DFT results

We ran RPBE//rev-vdW-DF2 on the reaction N(CH3)2* → CH3NCH2* + H* on Mo(110) (remark: not checked against measurements) and found that its reaction energy (each species adsorbed separately) is -0.68 eV.
When the product complex for the gas-phase abstraction reaction MoO$_2$F$_2$ + H → MoO$_2$F + HF (multiplicity: doublet) is calculated with ωB97X-D3(BJ), the entropy at 298 K and 1 bar relative to the separated reactants is -80.9 J/(mol K), the F-H distance (additional bond between the two reactants) is 1.55 Å, the F-H Mayer bond order (additional bond between the two reactants) is 0.14, the total Hirshfeld charge on the first reactant's atoms is -0.20 e and the net spin population on the first reactant's atoms is 0.99.
We ran ωB97X-D3(BJ) on the transition state of the gas-phase protolysis RuCp2 + HCOOH → Ru(HCOO)Cp + CpH (on the singlet potential energy surface) and found that its H-C distance (forming bond) is 1.14 Å and its H-C Mayer bond order (forming bond) is 0.80.
When Cu migration by the vacancy mechanism in TaC [Fm-3m] (on C's site, paired with a vacancy of C, rich limits set by the pure elements or spontaneous vacancies, ignoring other compounds) is calculated with DFT-r2SCAN (remark: this method missed its lab check; diffusion in real samples may be far faster), the activation energy of diffusion with equilibrium vacancies (Ta-rich) is 2.74 eV and the activation energy of diffusion with equilibrium vacancies (C-rich) is 3.38 eV.
When the perovskite modification of SrTiO$_3$ ((111) film clamped to the lattice of SrVO3, space group P-1, pseudocubic axes a ≤ b ≤ c) is calculated with DFT (LDA) (remark: the same calculation in r2SCAN+rVV10 missed its lab check; r2SCAN+rVV10 missed a lab check of how strain shifts anatase's soft mode; omits the quantum motion that keeps real SrTiO3 non-polar), the soft-mode frequency along a is 104 cm-1, the soft-mode frequency along b is 104 cm-1, the soft-mode frequency along c is 119 cm-1, the soft-mode share of the ionic permittivity along a is 0.57, the soft-mode share of the ionic permittivity along b is 0.60 and the soft-mode share of the ionic permittivity along c is 0.85.
When a free pair of neutral potassium and cobalt atoms (lowest electronic state found, head-on collision, vs. center-of-mass energy) is calculated with scalar-relativistic ωB97M-V (remark: not checked against measurements), the distance of closest approach (at 1000 eV) is 0.4971 Å and the distance of closest approach (at 3000 eV) is 0.3317 Å.
We ran DFT-r2SCAN on brittle cleavage along a (100) sheet of Bi solutes occupying Si lattice sites in Si [No. 227] (bismuth sheet concentration 1.69/nm², equivalent to 1 in every 4 primitive planar cells, neutral supercell, split at an interlayer distance of 1.36 Å) (remark: not checked against measurements) and found that its change in the relaxed work of separation per Bi atom (its segregation energy from the crystal to the new surface, negative if it embrittles) is -2.57 eV, its relative change in the relaxed work of separation (from the pure crystal's) is -23.8 % and its relaxed work of separation (both faces together) is 2.23 J/m².
We ran optB86b-vdW on r2SCAN geometries on Si impurity in Ru [No. 194] (remark: the same calculation in r2SCAN missed its lab check on differences between solutes) and found that its equilibrium activation energy of diffusion by vacancies, from its most stable site is 4.34 eV.